Relaxed structures from a DFT study of a free-standing (011) film of 8 cation layers cut from monoclinic (P21/c) Hf0.5Zr0.5O2; Hf and Zr in alternate planes, with 1 HF taken up on each face per 38 Å² cell

They can include metastable forms, forms that only their symmetry keeps from distorting, and reference structures, such as a clean host or a free molecule. Many lattices were held, and may come from another functional. Learned potentials proposed many of the starting structures, and made any amorphous part.

A film (2 F, 2 H, 8 Hf, 32 O and 8 Zr atoms), relaxed in r2SCAN+rVV10:
52
Lattice="5.1073 0 0 0.8419 7.3607 0 0 0 30.5" pbc="T T F"
F 2.582 4.505 6.994
H 4.298 6.874 7.665
O 3.363 0.111 8.412
O 0.729 2.834 8.805
Zr 2.167 4.383 8.872
O 1.566 6.484 8.945
Hf 1.699 1.03 9.228
O 3.046 2.57 9.589
O 3.953 4.949 9.707
Zr 5.117 6.524 10.313
Hf 4.685 3.144 10.618
O 0.166 1.104 10.674
O 1.11 4.648 10.789
O 2.555 0.23 10.909
O 3.477 3.705 12.201
O 5.73 6.544 12.405
Zr 1.341 0.687 12.531
O 0.711 2.743 12.554
Hf 1.765 4.668 12.811
O 2.96 6.228 13.356
O 3.077 1.239 13.483
Zr 4.236 2.826 14.027
O 5.307 4.773 14.299
Hf 4.665 6.801 14.348
O 0.28 0.922 14.467
O 2.514 3.79 14.603
O 3.462 7.335 15.906
O 4.879 2.847 16.098
Zr 1.337 4.336 16.191
O 5.799 6.388 16.233
Hf 0.918 0.953 16.511
O 2.105 2.511 17.044
O 3.059 4.88 17.178
Zr 4.229 6.47 17.723
O 4.449 1.06 17.979
Hf 3.816 3.087 18.016
O 5.38 4.576 18.157
O 1.664 0.067 18.305
O 2.591 3.534 19.621
O 4.89 6.476 19.762
Zr 0.473 0.636 19.921
O 4.983 2.694 19.872
Hf 0.879 4.607 20.221
O 2.068 6.157 20.795
O 2.113 1.185 20.962
Zr 3.462 2.747 21.335
O 4.433 4.684 21.597
Hf 3.825 6.736 21.635
O 4.423 0.923 21.739
O 1.736 3.677 22.082
H 1.593 4.253 22.839
F 3.394 6.651 23.506

A film (2 F, 2 H, 8 Hf, 32 O and 8 Zr atoms), relaxed in r2SCAN+rVV10:
52
Lattice="5.1073 0 0 0.8419 7.3607 0 0 0 31.5" pbc="T T F"
F 2.564 4.493 7.02
H 4.283 6.863 7.69
O 3.347 0.102 8.436
O 0.712 2.824 8.83
Zr 2.151 4.372 8.898
O 1.55 6.474 8.969
Hf 1.682 1.019 9.252
O 3.029 2.559 9.613
O 3.937 4.939 9.729
Zr 5.1 6.514 10.337
Hf 4.669 3.134 10.641
O 0.15 1.094 10.698
O 1.093 4.639 10.812
O 2.538 0.22 10.933
O 3.46 3.697 12.224
O 5.713 6.536 12.428
Zr 1.324 0.679 12.554
O 0.694 2.734 12.576
Hf 1.749 4.661 12.833
O 2.943 6.22 13.38
O 3.06 1.231 13.507
Zr 4.22 2.818 14.05
O 5.291 4.766 14.321
Hf 4.647 6.793 14.373
O 0.262 0.914 14.49
O 2.498 3.783 14.624
O 3.445 7.327 15.93
O 4.863 2.841 16.12
Zr 1.323 4.33 16.21
O 5.781 6.38 16.257
Hf 0.9 0.945 16.535
O 2.089 2.504 17.06
O 3.045 4.874 17.195
Zr 4.212 6.467 17.751
O 4.431 1.05 18.002
Hf 3.798 3.079 18.032
O 5.363 4.574 18.184
O 1.65 0.065 18.329
O 2.569 3.524 19.628
O 4.868 6.466 19.798
O 4.962 2.684 19.888
Zr 0.461 0.619 19.954
Hf 0.854 4.608 20.232
O 2.06 6.134 20.809
O 2.081 1.178 21.018
Zr 3.449 2.737 21.338
O 4.419 4.644 21.614
O 4.408 0.928 21.747
Hf 3.806 6.722 21.693
F 1.739 3.685 22.041
O 3.407 6.714 23.576
H 3.502 6.431 24.48

A film (2 F, 2 H, 8 Hf, 32 O and 8 Zr atoms), relaxed in r2SCAN+rVV10:
52
Lattice="5.1073 0 0 0.8419 7.3607 0 0 0 31.5" pbc="T T F"
F 2.584 4.5 7.016
H 4.3 6.87 7.685
O 3.367 0.109 8.43
O 0.732 2.831 8.826
Zr 2.17 4.38 8.893
O 1.57 6.481 8.965
Hf 1.702 1.026 9.248
O 3.049 2.567 9.61
O 3.958 4.946 9.725
Zr 5.12 6.521 10.333
Hf 4.689 3.141 10.637
O 0.17 1.101 10.694
O 1.113 4.646 10.808
O 2.558 0.227 10.929
O 3.481 3.704 12.22
O 5.734 6.542 12.423
Zr 1.344 0.685 12.55
O 0.715 2.741 12.572
Hf 1.769 4.667 12.828
O 2.963 6.227 13.375
O 3.08 1.237 13.502
Zr 4.24 2.824 14.044
O 5.311 4.772 14.316
Hf 4.668 6.799 14.368
O 0.283 0.92 14.485
O 2.518 3.79 14.619
O 3.465 7.333 15.925
O 4.883 2.847 16.114
Zr 1.342 4.337 16.205
O 5.802 6.386 16.252
Hf 0.921 0.95 16.53
O 2.109 2.51 17.055
O 3.066 4.88 17.189
Zr 4.232 6.472 17.745
O 4.451 1.055 17.996
Hf 3.818 3.085 18.026
O 5.383 4.581 18.178
O 1.669 0.068 18.324
O 2.589 3.532 19.622
O 4.888 6.472 19.792
Zr 0.481 0.626 19.949
O 4.982 2.69 19.881
Hf 0.874 4.613 20.227
O 2.076 6.14 20.81
O 2.103 1.183 21.007
Zr 3.469 2.743 21.332
O 4.438 4.649 21.608
O 4.429 0.936 21.74
Hf 3.826 6.727 21.685
F 1.756 3.688 22.033
O 3.439 6.727 23.573
H 3.641 6.538 24.484
